DFT results

Compound & Symmetry & Functional & Computed band gap Eg [eV] \\
\hline
monoclinic Cs2LiTiF6 & #12 & DFT-HSE06 & 3.28 \\
Mn5SnBr12 & C2/m & DFT-HSE06 & 3.47 \\
orthorhombic NaLaGa4S8 & #70 & DFT-HSE06 & 3.22 \\
trigonal RbKTl2Te2 & #164 & DFT-HSE06 & 1.67 \\
hexagonal YZnGe & #194 & DFT-r2SCAN & 0.00 \\
monoclinic ZrMo2O8 & #12 & DFT-HSE06 & 4.29 \\
trigonal SrYPt2Ga2 & #164 & DFT-r2SCAN & 0.00 \\
trigonal BaPb2Br6 & #162 & DFT-HSE06 & 4.07 \\